Simulation summary

[r²SCAN] Fe2TiAl in Fm-3m, (110) surface: surface formation energy = 2.16 J/m2
[HSE] cubic magnesium titanium oxide (Mg6TiO8) in Fm-3m: smallest HSE06 direct gap between the first and second conduction bands near the band edge (up to 5 eV) = 0.00 eV
[GW (G0W0@r²SCAN)] monoclinic strontium titanium oxide (Sr2Ti3O8) in C2/m, start: r²SCAN: calculated band gap = 5.01 eV
[r²SCAN] hexagonal intermetallic Y5Tl3 in P6_3/mcm: formation energy per atom = -0.47 eV per atom
[r²SCAN] hexagonal intermetallic MnPd5(0001) in P-62m: DFT-r2SCAN adsorption energy of atomic hydrogen = -0.63 eV, DFT-r2SCAN adsorption energy of atomic oxygen = 0.64 eV, r²SCAN adsorption energy difference ΔE_H* − ΔE_O* = -1.27 eV
[r²SCAN+rVV10] orthorhombic manganese selenite in Pnma: formation energy per atom = -1.39 eV per atom [experiment: MnSeO3 (amorphous): formation enthalpy -165.9 kcal/mol (298 K, solution calorimetry)]
[r²SCAN] trigonal ordered Mg0.125Cd0.875O in P3m1: crystal density = 6.24 g/cc, formation energy ΔEcp relative to the most competing phases = 88 meV/atom, cohesive energy Ec = 3.36 eV per atom
[r²SCAN] orthorhombic intermetallic GdTl2 in Cmmm: crystal density = 11.53 g/cc, formation energy ΔEcp relative to the most competing phases = 4 meV/atom, cohesive energy Ec = 3.09 eV per atom, DOS at EF = 0.43 per eV per atom
[r²SCAN] orthorhombic titanium ruthenium germanide (TiRuGe) in Ima2, (101) facet: surface formation energy = 1.88 J/m2
[r²SCAN] AlTi3N2 in P63/mmc, neutral Al vacancy: net moment change per monovacancy (ΔM_vac) = 2.4 Bohr magnetons
[r²SCAN] tetragonal intermetallic Ti8MnCu3(106) in P4/mmm: E_vac − EF = 4.28 eV
[HSE] tetragonal AgPN2 in I-42d: calculated direct gap Eg^dir = 4.16 eV
[r²SCAN] monoclinic magnesium hafnium nitride (MgHf5N6) in C2/m, dilute limit of Sb doping: Sb solution energy E_sol = 5.47 eV, solution energy of Sb at the solubility limit = 5.47 eV, lattice volume change per dissolved antimony atom = 6.7 Å^3
[r²SCAN+U] monoclinic MgNi15Si8O32(20-1) in C2/m: surface formation energy = 1.95 J/m2
[r²SCAN] cubic molybdenum aluminum carbide (Mo3Al2C) in P4_132, (110) facet: DFT-r2SCAN adsorption energy of atomic oxygen = -1.61 eV, DFT-r2SCAN adsorption energy of atomic nitrogen = -1.35 eV, r²SCAN adsorption energy difference ΔE_N* − ΔE_O* = 0.261 eV
[r²SCAN] Ac2H3As3O9 in Pnma: formation energy per atom = -1.88 eV per atom
[r²SCAN+U] tetragonal perovskite PbVO3: calculated band gap = 1.70 eV
[r²SCAN+U] Mg2Mn(PO4)2 in P21/c, neutral O vacancy: net moment change per monovacancy (ΔM_vac) = 0.00 Bohr magnetons
[r²SCAN] enstatite (magnesium metasilicate): crystal density = 3.21 g/cc, formation energy ΔEcp relative to the most competing phases = -6 meV/atom, cohesive energy Ec = 6.05 eV per atom [experiment: density 3.18 g/cm³ (enstatite)]
[r²SCAN] Zr4C3 in C2/m, dilute Nb solute: Nb solution energy E_sol = 0.09 eV, solution energy of Nb at the solubility limit = 0.09 eV, lattice volume change per dissolved niobium atom = -3.7 Å^3
[r²SCAN+rVV10] LiHfON in P4/mmm: crystal density = 8.79 g/cc, formation energy ΔEcp relative to the most competing phases = 33 meV/atom, cohesive energy Ec = 6.40 eV per atom
[r²SCAN+rVV10] tetragonal HgGeSb2 in I-42d: magnetic moment = 0.00 μ_B/atom
[G0W0@r²SCAN (with r²SCAN's spin-orbit coupling added)] HgCd4S5 in R3m: calculated Eg^dir (G0W0+SOC) = 1.60 eV, lowest direct bandgap relative to the fundamental bandgap (one-shot GW with spin-orbit interaction) = 0.00 eV
[r²SCAN+rVV10] rhombohedral intermetallic Ba2Mg17(10-11) in R-3m: surface formation energy = 0.75 J/m2
[HSE] triclinic indium vanadate in P-1, elements: metals: minimum site-exchange energy of two unlike atoms = 3.12 eV
[the study of a defect (r²SCAN+rVV10, against HSE06's band edges)] monoclinic barium bismuth oxide (BaBi2O4) in C2/m, Be interstitial: formation energy of the defect with the Fermi level at mid-gap, under growth conditions that favour it = 0.92 eV, interstitial formation energy at mid-gap (elemental reference) = -2.83 eV
[r²SCAN] tetragonal indium bismuth arsenide (In2BiAs) in I-42d, face: (0 0 1): {001} Wulff area fraction = 1 %
[r²SCAN] B2 VMn: elastic shear modulus = 81 GPa, elastic modulus (E) = 187 GPa
[r²SCAN+rVV10] Ba3OsN3 in P63/m: conduction-band effective mass = 1.58 mₑ
[r²SCAN+rVV10] orthorhombic silver cadmium gallium telluride (AgCdGaTe3) in C222_1, neutral vacancy on the Ag sublattice, Ag-rich chemical potentials: defect formation enthalpy ΔHf = 0.54 eV
[r²SCAN+rVV10] hexagonal titanium germanide (Ti2Ge) in P-62m: formation energy per atom = -0.69 eV per atom
[HSE] cubic germanium monotelluride in Fm-3m: calculated band gap = 0.54 eV [experiment: GeTe (R3m): optical gap 0.8 eV (crystalline, approximate absorption edge, probably Burstein-shifted above the true gap)]